{"formula": "ScNbMn4", "sg": "R3m, no. 160", "case": "double counting: fixed, bands: r2scan, kelvin: 600", "xc": "r2SCAN+DMFT at 600 K with a fixed double counting", "magnetic ions' share of the states at the poorer edge of the gap by DMFT, taken as 0 if there is no gap or a wide band sets it [%]": 0.00}
{"formula": "YSiF7", "sg": "Pmmn, no. 59", "xc": "r2SCAN+rVV10", "density [g/cm³]": 4.18, "energy above competing phases [meV/atom]": 124, "cohesive energy [eV/atom]": 5.53}
{"formula": "Fe21Ga9O40", "sg": "C2, no. 5", "xc": "r2SCAN+U", "volume [Å³ per atom]": 10.6}
{"formula": "Y2C3Sb", "sg": "C2/m", "case": "no spin", "xc": "r2SCAN+rVV10", "formation energy [eV per atom]": -0.44}
{"formula": "SiPN3", "sg": "Cc", "case": "(010) surface", "xc": "DFT (r2SCAN)", "surface energy [J/m²]": 1.68}
{"formula": "NaLa2RuO6", "sg": "P21/c", "xc": "a study of an altermagnet's splitting in HSE06 (with r2SCAN's k-mesh correction)", "remark": "from a coarse k-mesh", "mean altermagnetic splitting in HSE06 [eV]": 0.025}
{"formula": "LiMnAs", "sg": "P4/nmm, no. 129", "xc": "DFT (r2SCAN)", "bulk modulus [GPa]": 43}
{"formula": "ZnScInSe4", "sg": "C2/c, no. 15", "xc": "r2SCAN+rVV10", "formation energy [eV per atom]": -1.12}